tetragonal NbNi2Si2 (space group I4/mmm), aluminum atom occupying a nickel lattice site (Al_Ni), 1 in 10
functional: DFT-r2SCAN
ΔE_sub: 0.98 eV

tetragonal EuIrAl4Si2 (space group P4/mmm), zirconium atom occupying a europium lattice site (Zr_Eu), 1 in 4
functional: DFT-PBEsol
ΔE_sub: 1.81 eV

211 MAX phase chromium aluminum carbide, silicon atom occupying a chromium lattice site (Si_Cr), 1 in 16
functional: SevenNet-l3i5 (machine-learned potential)
ΔE_sub: 1.37 eV

tetragonal CaLa2In9 (space group P4/mmm), neutral vacant indium site (Va_In) (site 4 of 4), 24-atom cell, from the pure elements
functional: AM05
remark: doubtful: it includes the strain energy of another functional's geometry
defect formation enthalpy ΔHf: 1.27 eV

Mn7Fe (space group Fm-3m), Co substituting for Mn (next to 12 Mn), 1 in 28
functional: DFT-r2SCAN
remark: doubtful: the cells may be in different spin or electronic states, so their differences needn't come from the stated change
spin polarization near the Fermi level: -10.20 %
net spin magnetization integrated over the cell: 17.39 μB
largest local spin magnetic moment μ_spin: 2.550 μB

triclinic ZrSnSSe3 (space group P1)
functional: rVV10
density of states within about 0.4 eV of the Fermi energy: 0.328 states/eV per atom

ZrTi2TaN4 (space group P2/m), V substituting for Ta, 1 in 4
functional: DFT-r2SCAN
lattice parameter along the a axis: 5.329 Å
b lattice parameter: 3.080 Å
lattice parameter c: 5.349 Å
mean dopant–neighbour distance over the 6 closest atoms: 2.186 Å
relative change in volume per atom: -0.629 %

hexagonal LaHBr2 (space group P6_3/mmc), free-standing 2D crystal, 3 layers
functional: rev-vdW-DF2
calculated smallest direct gap: 3.711 eV

tetragonal Co4Ga3Ge (space group P4/mmm)
functional: DFT-PBEsol
lattice parameter along the a axis: 2.842 Å
lattice parameter c: 11.47 Å
volumetric mass density: 9.281 g cm⁻³
average nearest-neighbor distance: 2.454 Å
shortest interatomic distance: 2.444 Å

tetragonal ordered Cd0.8Hg0.2Se0.2Te0.8 (space group I-4)
functional: SevenNet-l3i5 (machine-learned potential)
formation energy per atom: -0.43 eV per atom

orthorhombic Pd6Al5 (space group Immm)
functional: DFT-HSE06
density of states within about 0.4 eV of the Fermi energy: 0.284 states/eV per atom

tetragonal Ru4Al3B2 (space group P4/mmm), neutral vacant aluminum site (Va_Al) (next to 2 Al, 4 B and 8 Ru), 36-atom cell, from the pure elements
functional: optB88-vdW
remark: doubtful: it includes the strain energy of another functional's geometry
defect formation enthalpy ΔHf: 1.99 eV

tetragonal TiNb2Ru3 (space group P4/mmm)
functional: DFT (LDA)
density of states within about 0.2 eV of the Fermi energy: 1.001 states/eV per atom

monoclinic Rb2CdZn2O4 (space group C2/m), (110) facet, 13.1 Å film
functional: DFT-r2SCAN
ionisation energy: 4.14 eV

monoclinic TaMo3Si2Ge6 (space group Pm), neutral antisite tantalum on the molybdenum sublattice (Ta_Mo) (next to 5 Ge and 4 Si), 24-atom cell, from the pure elements
functional: DFT-PBEsol
defect formation enthalpy ΔHf: 0.22 eV

orthorhombic SnGe2 (space group Cmcm), (001) facet, 13.7 Å film, hydrogen-capped
functional: DFT-PBEsol
density of states within about 0.2 eV of the Fermi energy: 0.075 states/eV per atom